Relaxed structures from a DFT study of a free-standing 1.06 nm thick (100) film of TiN (Fm-3m); 5 atomic layers, with 5.6 H atoms/nm² adsorbed in an ordered layer on the top face

They can include metastable forms, forms that only their symmetry keeps from distorting, and reference structures, such as a clean host or a free molecule. Many lattices were held, and may come from another functional.

A film (1 H, 10 N and 10 Ti atoms), relaxed in PBEsol:
21
Lattice="2.9943 2.9943 0 -2.9943 2.9943 0 0 0 23.5" pbc="T T F"
N -1.501 1.561 7.453
N 1.493 1.561 7.453
Ti -0.004 0.064 7.616
Ti -0.004 3.059 7.619
N -0.004 0.064 9.59
Ti -1.501 1.561 9.613
Ti 1.493 1.561 9.613
N -0.004 3.059 9.611
Ti -0.004 0.064 11.686
N -1.501 1.561 11.71
N 1.493 1.561 11.71
Ti -0.004 3.059 11.72
N -0.004 0.064 13.796
Ti -1.501 1.561 13.817
Ti 1.493 1.561 13.817
N -0.004 3.059 13.828
Ti -0.004 3.059 15.833
N -1.501 1.561 15.927
N 1.493 1.561 15.927
Ti -0.004 0.064 15.983
H -0.004 0.064 17.721

A film (1 H, 10 N and 10 Ti atoms), relaxed in r2SCAN:
21
Lattice="2.9943 2.9943 0 -2.9943 2.9943 0 0 0 23.5" pbc="T T F"
N -1.501 1.561 7.404
N 1.493 1.561 7.404
Ti -0.004 0.064 7.568
Ti -0.004 3.059 7.565
N -0.004 0.064 9.56
Ti -1.501 1.561 9.58
Ti 1.493 1.561 9.58
N -0.004 3.059 9.586
Ti -0.004 0.064 11.675
N -1.501 1.561 11.704
N 1.493 1.561 11.704
Ti -0.004 3.059 11.715
N -0.004 0.064 13.816
Ti -1.501 1.561 13.839
Ti 1.493 1.561 13.839
N -0.004 3.059 13.84
Ti -0.004 3.059 15.863
N -1.501 1.561 15.958
N 1.493 1.561 15.958
Ti -0.004 0.064 16.082
H -0.004 0.064 17.803

A film (1 H, 10 N and 10 Ti atoms), relaxed in PBEsol:
21
Lattice="2.9943 2.9943 0 -2.9943 2.9943 0 0 0 23.5" pbc="T T F"
N 1.45 4.499 7.441
N 1.45 1.505 7.451
Ti -0.047 3.002 7.612
Ti 2.948 3.002 7.612
Ti 1.45 1.505 9.596
N -0.047 3.002 9.601
N 2.948 3.002 9.601
Ti 1.45 4.499 9.592
N 1.45 1.505 11.709
Ti -0.047 3.002 11.709
Ti 2.948 3.002 11.709
N 1.45 4.499 11.695
Ti 1.45 1.505 13.75
N -0.047 3.002 13.786
N 2.948 3.002 13.786
Ti 1.45 4.499 13.802
Ti -0.047 3.002 15.774
Ti 2.948 3.002 15.774
N 1.45 4.499 15.986
N 1.45 1.505 16.251
H 1.45 1.505 17.297

A film (1 H, 10 N and 10 Ti atoms), relaxed in r2SCAN:
21
Lattice="2.9943 2.9943 0 -2.9943 2.9943 0 0 0 23.5" pbc="T T F"
N 1.45 1.505 7.395
N 1.45 4.499 7.38
Ti -0.047 3.002 7.561
Ti 2.948 3.002 7.561
Ti 1.45 1.505 9.562
N -0.047 3.002 9.576
N 2.948 3.002 9.576
Ti 1.45 4.499 9.552
N 1.45 1.505 11.705
Ti -0.047 3.002 11.706
Ti 2.948 3.002 11.706
N 1.45 4.499 11.691
Ti 1.45 1.505 13.765
N -0.047 3.002 13.799
N 2.948 3.002 13.799
Ti 1.45 4.499 13.833
Ti -0.047 3.002 15.819
Ti 2.948 3.002 15.819
N 1.45 4.499 16.031
N 1.45 1.505 16.33
H 1.45 1.505 17.367
